First-principles data

Crystal & System & Method & Remark & Result \\
\hline
interstitial hydrogen near the interfaces of SiO$_2$ with the two polar faces of 4H-SiC (model 3) & 3.1 Å into the amorphous SiO2 from interface 1, the Si face, (0001), of 4H-SiC against SiO2, bonded to 1 O at charge +1, bonded to 1 Si at charge -1 & DFT-HSE06 & one site in one model; its depth differs with its charge; this method missed its lab check & (+1/-1) charge transition level above the VBM of 4H-SiC 2.02 eV; ε(+1/-1) relative to the conduction band minimum of 4H-SiC, measured downward 1.12 eV; E$_t$ − E$_v$ (+1/-1), a-SiO$_2$ 4.63 eV; E$_C$ − E$_t$ (+1/-1, a-SiO$_2$) 2.84 eV \\
C_i near the Al$_2$O$_3$/4H-SiC(0001) interface & 4.0 Å into the amorphous Al2O3 from interface 2, the C face, (000-1), of 4H-SiC against Al2O3, bonded to 1 Al + 2 O at charge +2, bonded to 5 Al at charge -4 & DFT-HSE06 & one site in one model; a metastable level; the glass itself may hold the carrier; includes a wider rearrangement of the stack; not converged with the cell's size; its depth differs with its charge; this method missed its lab check & (0/-1) charge transition level above the VBM of 4H-SiC 3.10 eV; ε(0/-1) relative to the conduction band minimum of 4H-SiC, measured downward 0.03 eV; E$_t$ − E$_v$ (0/-1), a-Al$_2$O$_3$ 5.18 eV; E$_C$ − E$_t$ (0/-1, a-Al$_2$O$_3$) 0.26 eV; (-2/-3) charge transition level above the VBM of 4H-SiC 2.31 eV; ε(-2/-3) relative to the conduction band minimum of 4H-SiC, measured downward 0.83 eV \\